Within DFT-r2SCAN, NdHfSi4C2N5 (space group Cc) (remark: 4f moments left out) is found to have a net magnetization of 0.00 μB per atom. Within r²SCAN with the coupling to phonons, Mo5GeB2 (space group I4/mcm) is found to have a r2SCAN Sommerfeld coefficient of 19.87 mJ/(mol K²). Within Boltzmann equation in r²SCAN+rVV10, Sr2CdSb2 (space group Cmc2_1) (temperature: 300) is found to have an average lattice thermal conductivity at room temperature from the Boltzmann transport equation with r2SCAN of 1.33 W/mK, a lattice thermal conductivity along the least conductive direction at room temperature (BTE, r2SCAN) of 1.06 W/mK, a κ_L,max/κ_L,min at room temperature (r2SCAN, BTE) of 1.68, a r2SCAN Boltzmann-equation mean phonon linewidth relative to frequency at room temperature of 2.34 % and an off-diagonal fraction κ_OD/κ_L at room temperature (BTE, r2SCAN) of 10.65 %. Within DFT-HSE06, beryllium orthovanadate (Be3V2O8) (space group P-4) (temperature: 300) is found to have a lattice thermal conductivity along the c axis at room temperature (BTE, HSE06) of 18.52 W/mK. Sn3Ge (space group Pmc2_1) was studied in DFT-r2SCAN, where its volume per atom equals 32.0 Å^3/atom. Within DFT-r2SCAN, CdBi4 (space group P2_1/c) is found to have a volume per atom of 36.5 Å^3/atom. LiNbO2F2 (space group P21) was studied in r²SCANh, of the electrons alone, at long wavelengths, where its double refraction equals 0.453 and its refractive index equals 1.867. Within the Bethe-Salpeter equation (on r²SCAN's bands), Rb3NaEr2(IO3)F9 (space group R3m) (gap: G0W0) is found to have a S_1 exciton binding energy (BSE) of 2.306 eV, a splitting between the lowest singlet and the lowest bright exciton of 0.000 meV, an energy spacing from the lowest singlet exciton (S_1) to the first nondark one of 0.000 meV, a total oscillator strength of the lowest bright exciton of 0.77 per nm³, an oscillator strength f of the lowest-energy bright exciton, maximized over light polarization of 1.2 per nm³ and a singlet–triplet energy gap ΔE_ST of 1038.8 meV.